Computed values

Task: estimate the DFT-PBEsol result for Mg₂SbCl in P3m1.
Answer: wavenumber of the lowest-lying optical phonon at the Brillouin zone centre (negative if imaginary) 41.91 1/cm

Q: What does PET-OMat-S+D3(BJ) (machine-learned potential) give for ordered InSe₀.₅S₀.₅ in P6₃mc (under an applied pressure of 1 GPa)?
A: The wavenumber of the lowest-lying optical phonon at the Brillouin zone centre (negative if imaginary) is 21.87 1/cm.

Q: What does DFT-PBEsol give for ordered PbS₀.₅Se₀.₅ in P4/mmm?
A: The wavenumber of the lowest-lying optical phonon at the Brillouin zone centre (negative if imaginary) is 30.64 1/cm.

Task: estimate the PBE+D3(BJ) result for ZrPtS₄ in P2/m (+1.6% isotropic strain within the (100) plane).
Answer: wavenumber of the lowest-lying optical phonon at the Brillouin zone centre (negative if imaginary) -117.6 1/cm

Q: What does SevenNet-l3i5 (machine-learned potential) give for Sr₂ZrSi₂O₈ in P4bm?
A: The wavenumber of the lowest-lying optical phonon at the Brillouin zone centre (negative if imaginary) is -49.10 1/cm.

Task: estimate the MACE-MPA-0 (machine-learned potential) result for PtCo₃Ge₂Si₂ in Amm2.
Answer: wavenumber of the lowest-lying optical phonon at the Brillouin zone centre (negative if imaginary) 78.53 1/cm

Task: estimate the DFT-PBEsol result for GeZrO4 in P-4m2.
Answer: wavenumber of the lowest-lying optical phonon at the Brillouin zone centre (negative if imaginary) -79.22 1/cm

Task: estimate the DFT-PBEsol result for CdZnSSe in R3m (+0.5% biaxial strain in the (0001) plane).
Answer: wavenumber of the lowest-lying optical phonon at the Brillouin zone centre (negative if imaginary) 45.77 1/cm

Q: What does DFT-PBE give for CaCdSbI in Pmm2 (under an applied pressure of 1 GPa)?
A: The wavenumber of the lowest-lying optical phonon at the Brillouin zone centre (negative if imaginary) is 24.11 1/cm.

Task: estimate the DFT-PBEsol result for wurtzite AlN in P6₃mc (in the unit cell of GaN).
Answer: wavenumber of the lowest-lying optical phonon at the Brillouin zone centre (negative if imaginary) 233.2 1/cm

Q: What does DFT-PBEsol give for BaTiO₃ in Amm2 (+3% isotropic strain within the (001) plane)?
A: The wavenumber of the lowest-lying optical phonon at the Brillouin zone centre (negative if imaginary) is -235.8 1/cm, the average high-frequency dielectric constant is 5.987 and the n_avg (long-wavelength limit, mean over directions) is 2.447.
Experimentally, unstrained BaTiO3 (P4mm) has an electronic permittivity of 5.4. Experimentally, unstrained BaTiO3 (orthorhombic, Amm2) has a refractive index of 2.395 (at 589 nm, least principal value).

Task: estimate the PET-OMat-S (machine-learned potential) result for Mo₂RuCu in P4mm.
Answer: wavenumber of the lowest-lying optical phonon at the Brillouin zone centre (negative if imaginary) 70.17 1/cm

Task: estimate the PET-OMAD-S (machine-learned potential) result for a sheet of C (+2.4% uniaxial strain in its plane, at right angles to a shortest lattice vector).
Answer: wavenumber of the lowest-lying optical phonon at the Brillouin zone centre (negative if imaginary) 879.9 1/cm

Task: estimate the DFT-PBE result for IrCoSi₂ in P4/mmm.
Answer: wavenumber of the lowest-lying optical phonon at the Brillouin zone centre (negative if imaginary) 79.23 1/cm

Q: What does MACE-MPA-0+D3(BJ) (machine-learned potential) give for Zn2GaAl3O8 in Cm?
A: The wavenumber of the lowest-lying optical phonon at the Brillouin zone centre (negative if imaginary) is 105.9 1/cm.

Q: What does PET-MAD-S 1.6 (machine-learned potential) give for Si₅C₃Ge₂ in R3m?
A: The wavenumber of the lowest-lying optical phonon at the Brillouin zone centre (negative if imaginary) is 74.49 1/cm.

Q: What does PET-OMAD-S+D3(BJ) (machine-learned potential) give for BaAlSiH in P3m1 (+2% isotropic strain within the (101̄0) plane)?
A: The wavenumber of the lowest-lying optical phonon at the Brillouin zone centre (negative if imaginary) is 141.2 1/cm.

Q: What does PET-MAD-S 1.6 (machine-learned potential) give for In2S3 in R-3c?
A: The wavenumber of the lowest-lying optical phonon at the Brillouin zone centre (negative if imaginary) is 63.43 1/cm.

Task: estimate the DFT (LDA) result for α-GeTe in R3m (at 1.5 GPa).
Answer: wavenumber of the lowest-lying optical phonon at the Brillouin zone centre (negative if imaginary) 83.85 1/cm

Task: estimate the PET-OMat-S (machine-learned potential) result for Al2AsSb in P3m1.
Answer: wavenumber of the lowest-lying optical phonon at the Brillouin zone centre (negative if imaginary) 58.70 1/cm

Q: What does PET-MAD-S 1.6 (machine-learned potential) give for ordered GaTe₀.₅S₀.₅ in R3̄m?
A: The wavenumber of the lowest-lying optical phonon at the Brillouin zone centre (negative if imaginary) is 14.95 1/cm.

Q: What does Tersoff (force field) give for SiGe in P3m1 (+1.6% biaxial strain in the (0001) plane)?
A: The wavenumber of the lowest-lying optical phonon at the Brillouin zone centre (negative if imaginary) is 76.79 1/cm.

Task: estimate the PET-OMat-S (machine-learned potential) result for Sc₅In₂N₇ in C2/m (C2/m-ordered, unlike-pair fraction 38%).
Answer: wavenumber of the lowest-lying optical phonon at the Brillouin zone centre (negative if imaginary) 108.3 1/cm

Q: What does DFT-PBEsol give for ordered Cs₂Sn₀.₅Ge₀.₅Cl₆ in R3̄m?
A: The wavenumber of the lowest-lying optical phonon at the Brillouin zone centre (negative if imaginary) is 26.57 1/cm, the average high-frequency dielectric constant is 2.985 and the n_avg (long-wavelength limit, mean over directions) is 1.728.

Q: What does DFT-r2SCAN give for B1 MgSe (+0.75% [110] uniaxial strain)?
A: The wavenumber of the lowest-lying optical phonon at the Brillouin zone centre (negative if imaginary) is 176.2 1/cm, the average high-frequency dielectric constant is 5.758 and the n_avg (long-wavelength limit, mean over directions) is 2.400.
Experiment gives unstrained MgSe (rock salt, Fm-3m) an electronic permittivity of 5.9 and a refractive index of 2.44 (at 589 nm).

Task: estimate the GFN1-xTB (tight binding) result for In₅AlP₆ in P4̄m2.
Answer: wavenumber of the lowest-lying optical phonon at the Brillouin zone centre (negative if imaginary) 43.12 1/cm

Q: What does DFT-PBE give for RbCaBr₂I in Pmma?
A: The wavenumber of the lowest-lying optical phonon at the Brillouin zone centre (negative if imaginary) is -29.13 1/cm.

Q: What does DFT-PBEsol give for SrHfO₃ in P4/mbm (-3% isotropic strain within the (110) plane)?
A: The wavenumber of the lowest-lying optical phonon at the Brillouin zone centre (negative if imaginary) is -81.26 1/cm.

Q: What does DFT (LDA) give for TlCaCl3 in Pm-3m?
A: The wavenumber of the lowest-lying optical phonon at the Brillouin zone centre (negative if imaginary) is -53.36 1/cm.

Task: estimate the DFT (LDA) result for PbCdI₄ in P3m1 (+2.4% isotropic strain within the (0001) plane).
Answer: wavenumber of the lowest-lying optical phonon at the Brillouin zone centre (negative if imaginary) 16.95 1/cm

Task: estimate the DFT-r2SCAN result for ordered In₀.₄Ga₀.₄Al₀.₂Sb in R3m ((0001) in-plane biaxial strain of +1.5%, no out-of-plane cell relaxation).
Answer: wavenumber of the lowest-lying optical phonon at the Brillouin zone centre (negative if imaginary) 29.39 1/cm

Q: What does SevenNet-l3i5 (machine-learned potential) give for ScYSi₂O₇ in C2 (in the unit cell of ScInSi₂O₇)?
A: The wavenumber of the lowest-lying optical phonon at the Brillouin zone centre (negative if imaginary) is 119.9 1/cm.